{"formula": "rocksalt niobium carbide", "sg": "Fm-3m, no. 225", "xc": "DFT (r2SCAN)", "states at the Fermi level [per eV per atom]": 0.35}